formula & system & method & remark & quadrupole coupling constant C_Q of ¹¹⁵In [MHz] \\
\hline
a-InGaZnO$_4$ (cooling rate 3 K/ps) & In atom (bonded to 6 O; 2.83 Å from the defect) at interstitial H (charge +1; as a hydroxyl; nearest metals Ga at 2.3 Å, Ga at 2.6 Å, In at 2.8 Å, In at 3.1 Å and In at 3.1 Å) & HSE06 on r2SCAN geometries & such values missed their lab check, which had only other elements; a learned potential made the glass & -286 \\